Simulation summary

According to PET-OMAD-S (machine-learned potential), W2MoGeSi5 in Fmm2 has a cell volume per atom of 13.6 Å^3/atom.

At the DFT-LDA level, ordered TaSi0.5Ge0.5 in Pmmm, orthorhombic shows a cell volume per atom of 15.6 Å^3/atom.

According to r2SCAN+rVV10, Mo2STe3 in Imm2 has a cell volume per atom of 24.1 Å^3/atom.

At the DFT (PBEsol) level, AuCs3Te in P63/mmc, hexagonal (at p = 4 GPa) shows a cell volume per atom of 43.5 Å^3/atom.

According to MACE-MPA-0 (machine-learned potential), Cd4Mg2S3Se3 in P-3m1 has a cell volume per atom of 21.2 Å^3/atom.

According to rev-vdW-DF2, Sn2CdGeO4 in Cm, monoclinic has a cell volume per atom of 15.9 Å^3/atom.

At the MACE-MPA-0 (machine-learned potential) level, Cd3Ga2SnO8 in Cm (-1% biaxial strain in the (100) plane) shows a cell volume per atom of 13.2 Å^3/atom.

According to rSCAN, SnGe in Pmna (-0.5% biaxial strain in the (001) plane) has a cell volume per atom of 28.7 Å^3/atom.

According to MACE-MPA-0 (machine-learned potential), PtNi5Ge2Si4 in Pm (-1.5% biaxial strain in the (010) plane) has a cell volume per atom of 12.5 Å^3/atom.

At the DFT (PBE) level, Pb2TiReO6 in Fm-3m shows a cell volume per atom of 12.8 Å^3/atom.

According to DFT (PBE), ordered NaGa0.5Al0.5O2 in P2/m, monoclinic (at p = 7.5 GPa) has a cell volume per atom of 9.7 Å^3/atom.

At the DFT (PBEsol) level, CuCo7 in C2/m, monoclinic (uniaxial strain ∥ [001]: -0.5%) shows a cell volume per atom of 10.6 Å^3/atom.

At the PET-MAD-S 1.6 (machine-learned potential) level, ordered Ga0.6Al0.4As0.8Sb0.2 in R3m, rhombohedral ((0001)-plane biaxial strain: -0.8%) shows a cell volume per atom of 23.8 Å^3/atom.

At the MACE-MPA-0 (machine-learned potential) level, YCeLi2Se4 in C2/m, monoclinic shows a cell volume per atom of 24.4 Å^3/atom.

At the PET-OMat-S+D3(BJ) (machine-learned potential) level, ordered Mg0.25Zn0.75O in P3m1, trigonal ((0001)-plane biaxial strain: +1%) shows a cell volume per atom of 12.2 Å^3/atom.

According to PET-MAD-S 1.6 (machine-learned potential), Al3PAs2 in P3m1, trigonal has a cell volume per atom of 22.1 Å^3/atom.